M-phase (P21/c) HfO2 (001) film with 6 layers of metal ions and vacuum on both sides, after adsorption of 1 HF per 26 Å² on each of the two surfaces / r2SCAN+rVV10 (remark: not checked against measurements; sensitive to the arrangement of H; the k-mesh can miss a band edge) / bulk-referenced electron affinity (average of the two surfaces): 3.32 eV